{"formula": "In3AlGaN2Sb3(010) surface", "sg": "Cm", "case": "4.0 Å thin film", "xc": "DFT-PBE", "ionization energy [eV]": 5.09}
{"formula": "NaCuSe", "sg": "Cmme", "case": "Cd substitutional on Cu, +0.8% biaxial strain in the (110) plane, 1/8 doping", "xc": "DFT-PBE", "lattice constant a [Å]": 5.935, "lattice constant b [Å]": 5.853, "lattice constant c [Å]": 6.953, "mean distance from the doped site to its 12 nearest neighbours [Å]": 2.987, "change in volume per atom [%]": 3.141}
{"formula": "ScGaO3", "sg": "C2/m", "case": "(001) surface, 5.9 Å film", "xc": "DFT (LDA)", "ionization energy [eV]": 7.00}
{"formula": "TaNbN", "sg": "Cm", "xc": "DFT-PBE", "remark": "doubtful: it includes the strain energy of another functional's geometry", "energy of formation [eV/atom]": -1.05}
{"formula": "3R-molybdenum(IV) selenide", "sg": "R3m", "case": "2D form, 4-layer slab", "xc": "HSE06@PBE", "calculated smallest direct gap [eV]": 1.941, "observed": "bulk MoSe2 (2H, P63/mmc): smallest direct gap = 1.6 eV"}
{"formula": "Y2TaNbO8", "sg": "C2", "case": "neutral missing Nb atom, supercell of 48 atoms", "xc": "DFT-PBE", "net spin moment of the cell [μB]": 5, "largest spin moment on one atom [μB]": 1.194}
{"formula": "CuPt-ordered GaAlAs2(11-20) surface", "case": "8.0 Å thin film", "xc": "HSE06@PBE", "electron affinity [eV]": 3.85}
{"formula": "MoVS4", "sg": "P-6m2", "xc": "PBE+D3(BJ)", "density of states within about 0.4 eV of the Fermi level [states/eV per atom]": 0.291, "spin polarisation near the Fermi level [%]": -19.83, "largest spin moment on one atom [μB]": 0.708}
{"formula": "rhombohedral Al4C3", "sg": "R-3m", "case": "P substituting for C (5-fold site), under +1.5% of biaxial strain in the (0001) plane, 1 in 12", "xc": "DFT-PBEsol", "substitution energy [eV]": 1.49}
{"formula": "SnF4", "sg": "I4/mmm", "case": "sheet, 3 layers", "xc": "PBE+D3(BJ)", "electron affinity [eV]": 7.34}
{"formula": "GeSi2", "sg": "Imm2", "case": "neutral H in an interstitial position, 30-atom supercell, Si-rich conditions", "xc": "DFT (LDA)", "remark": "doubtful: it includes the strain energy of another functional's geometry", "defect formation energy [eV]": 1.23}
{"formula": "SrPbTi2O6", "sg": "Pmm2", "case": "neutral O vacancy (site 1 of 4), 30-atom cell", "xc": "hybrid DFT (HSE06)", "calculated widest gap near the Fermi level [eV]": 3.015, "calculated gap between filled and empty levels [eV]": 0.751, "net spin moment of the cell [μB]": 0.005, "largest spin moment on one atom [μB]": 0.001, "observed": "Pb0.5Sr0.5TiO3 (alloy): optical gap = 3.55 eV (film)"}
{"formula": "Ti2GaAl(110) surface", "sg": "Pmmm", "case": "9.3 Å thin film", "xc": "DFT (r2SCAN)", "density of states within about 0.2 eV of the Fermi level [states/eV per atom]": 0.960}
{"formula": "Mg2PdZn", "sg": "P4/mmm", "xc": "revPBE", "density of states within about 0.2 eV of the Fermi level [states/eV per atom]": 0.297}
{"formula": "SnGeO4(010) surface", "sg": "Cmmm", "case": "6.6 Å thin film", "xc": "PBE+D3(BJ)", "remark": "doubtful: it includes the strain energy of another functional's geometry", "surface energy [J/m2]": 1.07}
{"formula": "Pt2S2SeTe", "sg": "P3m1", "case": "2D form, 2-layer slab", "xc": "DFT (LDA)", "remark": "doubtful", "density of states within about 0.2 eV of the Fermi level [states/eV per atom]": 0.179}
{"formula": "TaNbAl6", "sg": "C2/m", "case": "neutral antisite Nb on the Al sublattice (next to 8 Al, 3 Nb and 1 Ta), supercell of 24 atoms", "xc": "DFT-PBEsol", "mean outward shift of the defect site's first shell of neighbours [Å]": -0.005, "largest shift of a host atom [Å]": 0.052}
{"formula": "MoPt", "case": "(100)-cut slab, thickness ≈ 11 Å, indexed as {0001} in the underlying hexagonal cell, Co substituted for the outermost Mo", "xc": "DFT-PBE", "net moment [μB/atom]": 0.41}
{"formula": "GaAl6Sb7", "sg": "I-4m2", "xc": "DFT-PBEsol", "lattice constant a [Å]": 4.362, "lattice constant c [Å]": 43.03}
{"formula": "C54 titanium disilicide(001) surface", "case": "8.5 Å thin film", "xc": "DFT (LDA)", "density of states within about 0.2 eV of the Fermi level [states/eV per atom]": 0.740}
{"formula": "silicon(IV) oxide (SiO2)", "case": "(100)-cut slab, thickness ~8 Å, S replacing the outermost O atoms", "xc": "DFT-PBE", "ionization energy [eV]": 4.33}
{"formula": "GeSn3", "sg": "P2/m", "case": "Ga substitutional on Sn (next to 1 Ge and 3 Sn), dopant: Ga, 8.33%", "xc": "DFT-PBEsol", "density of states within about 0.4 eV of the Fermi level [states/eV per atom]": 0.183}
{"formula": "HfZr2Se6", "sg": "R-3", "case": "2D form, 3-layer slab", "xc": "PBE+D3(BJ)", "cleavage energy [J/m2]": 0.47}
{"formula": "dibismuth tritelluride (Bi2Te3)", "sg": "R-3m", "case": "2D form, 1 monolayer", "xc": "PBE+D3(BJ)", "cleavage energy [J/m2]": 0.46}